First-principles data

tetragonal SnSiO4 in No. 82, point defect F_O, 12.5% F substitution; GGA-PBEsol; net spin moment of the cell 1 μB